{"compound": "CdCaK2Sb2", "space_group": "P-4m2", "method": "HLE17", "average electron effective mass [m0]": 0.17}
{"compound": "ZnCuAgSiTe4", "space_group": "I-4", "method": "r2SCAN", "remark": "doubtful", "average electron effective mass [m0]": 0.27}
{"compound": "MgGa2Se4", "space_group": "I-42m", "method": "r2SCAN", "average electron effective mass [m0]": 0.17}
{"compound": "W4Se3S3Te2", "space_group": "P1", "method": "r2SCAN+rVV10", "average electron effective mass [m0]": 0.52}
{"compound": "Cs2AgBr", "space_group": "R3m", "method": "TASK", "average electron effective mass [m0]": 0.87}
{"compound": "B2CSe", "space_group": "I-42d", "method": "PBEsol", "average electron effective mass [m0]": 0.32}
{"compound": "PbZrO4", "space_group": "Cmmm", "method": "mTASK", "average electron effective mass [m0]": 0.30}
{"compound": "Li3PS3", "space_group": "R3m", "method": "r2SCAN", "average electron effective mass [m0]": 0.71}
{"compound": "BiAlMg2O6", "space_group": "R3", "method": "PBEsol+D3", "average electron effective mass [m0]": 0.38}
{"compound": "CsLiSe", "space_group": "P4/nmm", "method": "PBEsol", "remark": "doubtful", "average electron effective mass [m0]": 0.60}
{"compound": "InNaS2", "space_group": "C2", "method": "TASK", "average electron effective mass [m0]": 0.33}
{"compound": "LiLa2AuO2Te2", "space_group": "P-4m2", "method": "r2SCAN", "remark": "doubtful: two programs disagree under PBEsol", "average electron effective mass [m0]": 3.02}